With r²SCAN shifted to the HSE06 gap, we obtain for FrTa(AsO4)2 [C2/m] a refractive index at 589 nm (along b) of 1.73, a refractive index at 589 nm (along a) of 1.74 and a refractive index at 589 nm (perpendicular to the ab plane) of 1.76. With r²SCAN+rVV10 shifted to the HSE06 gap, we obtain for Hg3ZrSe2Cl6 [P21/c] a refractive index at 589 nm (nearly perpendicular to the bc plane) of 2.22, a refractive index at 589 nm (at 8° from c) of 2.34 and a refractive index at 589 nm (along b) of 2.35. With r²SCAN+U shifted to the HSE06 gap, we obtain for AgV2(P2O7)2 [P-1] a refractive index at 589 nm (at 38° from c) of 0.80, a refractive index at 589 nm (at 34° from b) of 1.73 and a refractive index at 589 nm (at 37° from a) of 1.83. Calculations on Zn2V4O9 [P-1] with r²SCAN+U shifted to the HSE06 gap yield a refractive index at 589 nm (at 17° from b) of 1.56, a refractive index at 589 nm (at 28° from c) of 2.11 and a refractive index at 589 nm (at 28° from a) of 2.21. Calculations on Ac6CmO12 [R-3] with r²SCAN shifted to the HSE06 gap yield a refractive index at 589 nm (across c) of 2.44 and a refractive index at 589 nm (along c) of 2.46. With r²SCAN shifted to the HSE06 gap, we obtain for Li4GeO4 [Cmcm] a refractive index at 589 nm (along a) of 1.69, a refractive index at 589 nm (along b) of 1.65 and a refractive index at 589 nm (along c) of 1.67. With r²SCAN+rVV10 shifted to the HSE06 gap, we obtain for CaGeBr [R-3m] a refractive index at 589 nm (across c) of 3.72 and a refractive index at 589 nm (along c) of 2.76. Calculations on K6Pd3Br4Cl8 [Amm2] with r²SCAN+rVV10 shifted to the HSE06 gap yield a refractive index at 589 nm (along a) of 1.65, a refractive index at 589 nm (along b) of 1.89 and a refractive index at 589 nm (along c) of 1.96.